Computed values

The ligand transfer F* + HCl → Cl* + HF, which hands Cl to a top Al atom (originally bonded to 3 O and 3 F) on fluorinated α-Al₂O₃(0001) with 15.3 F/nm² (periodic surface cell, 1.37 nm² in area) was studied in r2SCAN+rVV10, where its interatomic Cl-Al distance in the activated complex (bond made by the reaction) equals 2.30 Å, its interatomic H-F distance in the activated complex (bond made by the reaction) equals 0.96 Å, its r(H-Cl) at the TS, bond broken equals 1.73 Å, its r(F-Al) at the TS, bond broken equals 3.06 Å and its lower limit of the imaginary vibrational frequency at the transition state equals 144 cm⁻¹.